DFT results

At the ωB97M-V//r2SCAN+rVV10 level, the reaction BuSH → SBu* + H* (by S-H scission; BuSH = butanethiol) on hydroxylated m-ZrO₂(1̄11) slab carrying 4.5 bridging OH per nm² (1.33 nm² cell) (remark: r2SCAN+rVV10 missed its lab check on barriers; includes a rearrangement of the surface) shows an activation energy from the adsorbed state of 0.25 eV.

According to DFT-PBEsol, a perovskite (SrTiO₃)_8 cell with N occupying 2 of the O positions and 1 more left vacant (lowest arrangement found, stress-free, space group P1, pseudocubic axes a ≤ b ≤ c) (remark: not checked against measurements) has a lattice constant a of 3.891 Å, a b-axis length of 3.903 Å, a lattice parameter c of 3.909 Å, a volume per formula unit of 59.35 Å³, a mean metal–anion–metal bridging angle between octahedra of 171.2 degrees and a greatest deviation of any interaxial angle from 90° of 0.1 degrees.